{"formula": "wurtzite InN (101̄0) surface", "sg": "P6₃mc, #186", "case": "9.2 Å thick", "xc": "HSEsol", "ionization potential (IP) [eV]": 5.77}
{"formula": "4H-Au", "sg": "P63/mmc", "case": "(0001) surface, 16.8 Å film", "xc": "PBEsol+SOC", "computed energy band gap [eV]": 0.00, "expt.": "bulk Au (phase not stated): band gap 0 eV (a metal, no gap)"}
{"formula": "MoTi₅N₆ (100) surface", "sg": "C2/m, #12", "case": "13.4 Å thick", "xc": "PET-OMat-S (machine-learned potential)", "surface energy per unit area [J m⁻²]": 2.41}
{"formula": "Ca₄Cd₄AsP₃Cl₄", "sg": "P6̄m2, #187", "xc": "PBE", "mass density [g/cm^3]": 3.395, "average distance from each atom to its closest neighbor [Å]": 2.679, "a [Å]": 9.309, "cell length c [Å]": 5.993, "mean interatomic distance between arsenic and its 5 nearest neighbouring atoms [Å]": 2.851, "mean interatomic distance between phosphorus and its 5 nearest neighbouring atoms [Å]": 2.798}
{"formula": "HgV₆Ge", "sg": "Pm3̄, #200", "case": "neutral antisite Ge on the Hg sublattice, supercell size: 32 atoms", "xc": "PBEsol", "largest local magnetic moment (spin contribution) [Bohr magnetons]": 0.041}
{"formula": "PdAg₂O₂ (010) surface", "sg": "Immm, #71", "case": "11.4 Å thick", "xc": "PBE", "surface energy per unit area [J m⁻²]": 0.71}
{"formula": "Al2O3", "sg": "R-3", "case": "(11-20) surface, 9.6 Å film", "xc": "r²SCAN", "ionization potential (IP) [eV]": 7.63}
{"formula": "Bi₃LiNa₂S₆", "sg": "C2/m, #12", "xc": "PET-OMat-S (machine-learned potential)", "remark": "doubtful: the cell and its end members may not have kept one structure", "NaBiS₂–LiBiS₂ mixing energy (R3̄m endmembers as reference) [meV/atom]": 6.854}
{"formula": "lautite (CuAsS)", "sg": "Pnma, #62", "case": "(010) surface plane, 5.6 Å thick", "xc": "RPBE", "electron affinity [eV]": 3.83}
{"formula": "GaAl2Sb3", "case": "(11-20) film, about 9 Å thick ({110} on the underlying cubic axes)", "xc": "PBE", "ionization potential (IP) [eV]": 4.75}
{"formula": "SnSi2", "sg": "I-4m2", "case": "(100) surface, 4.1 Å film, hydrogen-capped", "xc": "r²SCAN", "γ (relative to bulk and molecular H₂) [J m⁻²]": 0.216}
{"formula": "Al₄GaP₅ (100) surface", "sg": "I4̄, #82", "case": "17.4 Å thick", "xc": "PBE", "surface energy per unit area [J m⁻²]": 1.46}
{"formula": "B1 PbSe", "xc": "mBJ", "computed largest Eg near the Fermi energy [eV]": 1.024, "computed E_LUMO − E_HOMO [eV]": 1.024, "expt.": "band gap 0.28 eV (cubic)"}
{"formula": "CuI", "sg": "P4/nmm", "case": "sheet, 3 layers", "xc": "LDA", "directional harmonic mean hole mass ⟨1/mh*⟩⁻¹ [m0]": 0.508}
{"formula": "wurtzite SiGe (101̄0) surface", "sg": "P6₃mc, #186", "case": "10.1 Å film with H-terminated surfaces", "xc": "PBEsol", "ionization potential (IP) [eV]": 4.36}
{"formula": "MgCdCl₄", "sg": "C2/m, #12", "case": "isolated sheet, 5 ML", "xc": "PBE0", "ionization potential (IP) [eV]": 9.21}
{"formula": "tetragonal WO₃", "sg": "P4/nmm, #129", "case": "neutral W self-interstitial, supercell size: 32 atoms, chemical potential limit: O-rich", "xc": "PBE", "ΔEf [eV]": 12.74}
{"formula": "Al₈CuRhPtCo", "sg": "Cmmm, #65", "xc": "PBE", "average DOS within approximately ±0.4 eV of the Fermi level [states/eV per atom]": 0.422}
{"formula": "In₂Cd₂O₅", "sg": "P3̄m1, #164", "case": "isolated sheet, 2 ML", "xc": "SevenNet-0+D3(BJ) (machine-learned potential)", "cleaving energy [J m⁻²]": 0.39}
{"formula": "W₂Ta (001) surface", "sg": "Fmmm, #69", "case": "20.3 Å thick", "xc": "PBE", "average DOS within approximately ±0.2 eV of the Fermi level [states/eV per atom]": 0.534}
{"formula": "GaInP₂ (112̄0) surface", "sg": "P3m1, #156", "case": "4.0 Å thick", "xc": "PBE", "ionization potential (IP) [eV]": 5.66}
{"formula": "Ta3NbC4", "sg": "Cmmm", "case": "Pb substituting for Ta (site 2 of 2), 1 in 12", "xc": "r²SCAN", "substitution energy E_sub [eV]": 8.02}
{"formula": "In₂Sc₃N₅ (110) surface", "sg": "I4/mmm, #139", "case": "9.1 Å thick", "xc": "PBE", "computed minimum direct energy gap [eV]": 1.129}
{"formula": "Hf₃Si₃P₈", "sg": "Imm2, #44", "case": "neutral P vacancy (site 3 of 4), 28-atom simulation cell, with respect to the elemental phases", "xc": "PET-MAD-S 1.6 (machine-learned potential)", "ΔEf [eV]": 0.47}